Simulation summary

Q: What does AM05 give for C_N in aluminum nitride (AlN) [F-43m] (1 in every 27 substituted)?
A: The total magnetization of the cell is 0.999 μB and the largest local spin magnetic moment μ_spin is 0.281 μB.

Q: What does rev-vdW-DF2 give for B2CSe [R3m]?
A: The lattice constant a is 2.969 Å, the cell length c is 17.66 Å, the density ρ is 4.162 g cm⁻³, the average nearest-neighbor distance ⟨dNN⟩ is 1.743 Å and the mean spacing of neighbouring layers is 5.887 Å.

Q: What does PBE+D3(BJ) give for a sheet of TaIrTe4 [Pmn21] (1 layer) (remark: doubtful)?
A: The work function Φ is 4.36 eV.

Q: What does r2SCAN give for S_Br in H2Cd2O2BrCl [P3m1] (1 in every 4 substituted) (remark: doubtful)?
A: The total magnetization of the cell is 1 μB and the largest local spin magnetic moment μ_spin is 0.503 μB.

Q: What does PBEsol give for Pb2Si2GeC3 [Fmm2]?
A: The average volume per atom is 16.5 Å³ per atom.

Q: What does WC give for Ti2AlC MAX phase [P63/mmc] (remark: doubtful: it includes the strain energy of another functional's geometry)?
A: The E_f is -0.79 eV per atom.

Q: What does PBEsol give for neutral v_O (site 1 of 6) in Be5ZnO6 [Cm] (36-atom supercell, referenced to the pure elements) (remark: doubtful: it includes the strain energy of another functional's geometry)?
A: The energy of formation is 7.56 eV.

Q: What does LDA+SOC give for ordered Sn0.5Ge0.5Te [Cm] (remark: doubtful: it includes the strain energy of another functional's geometry)?
A: The E_f is -0.18 eV per atom.

Task: estimate the LDA result for N_O (next to 1 Nb and 2 Ta) in TaNbO5 [Pmc21] (1 in every 20 substituted) (remark: doubtful: it includes the strain energy of another functional's geometry).
Answer: substitution energy 4.23 eV

Q: What does PBE+D3(BJ) give for BiSbSe3 [C2/m]?
A: The lattice constant a is 7.080 Å, the b-axis lattice constant is 4.084 Å, the cell length c is 18.93 Å, the density ρ is 6.944 g cm⁻³, the average nearest-neighbor distance ⟨dNN⟩ is 2.869 Å and the average distance d_avg from Se to the 3 nearest atoms is 2.895 Å.

Q: What does PBEsol give for neutral H_i in CdZnW2O8 [P2] (cell size N_atoms = 24)?
A: The total magnetization of the cell is 1 μB.

Q: What does LDA give for ordered PtGe0.5Si0.5 [Pmc21]?
A: The density of states within about 0.2 eV of the Fermi energy is 0.248 states/eV per atom.